Crystal, Symmetry, Case, Theory, Remark, Result
POFCl2, P21/c, -, DD-RSH-CAM, -, theoretical band gap 10.03 eV
thortveitite (scandium pyrosilicate), -, "+1% uniaxial strain along [001], other dimensions held", HSE, -, theoretical band gap 6.35 eV
Cd3MnSe4, P-42m, -, HSE, -, magnetic moment 0.00 μB per atom
Ge2SSeTe2, P3m1, on the lattice of Hf2SSeTe2, HSE, -, density of states within about 0.2 eV of the Fermi level 0.481 states/eV per atom
Si5C, P3m1, at 6 GPa, GGA-PBEsol, -, lowest optical phonon at the zone centre (negative if imaginary) 84.93 cm⁻¹
BiSbNb2O8, I-4, -, PBE0, doubtful: it includes the strain energy of another functional's geometry, energy of mixing from BiNbO4 and SbNbO4 in the I41/a structure 2.105 meV/atom
CsScTe2, P63/mmc, -, LDA, -, elastic constant C13 24.18 GPa; elastic constant C33 71.75 GPa; elastic constant C44 24.65 GPa; Poisson's ratio (Hill average) 0.262; longitudinal speed of sound in a polycrystal 3.395 km/s; transverse speed of sound in a polycrystal 1.928 km/s
Sn2PbSiO8, Imm2, -, mBEEF, -, theoretical smallest direct gap 1.027 eV